DFT results

According to r²SCAN, a neutral strontium-on-barium antisite defect (site 2 of 4) in Ca₂SrBa₉ in P4/mmm, #123 (24-atom host supercell) has an average outward displacement of the defect's nearest neighbors of -0.032 Å and a maximum host-atom displacement Δr_max of 0.052 Å.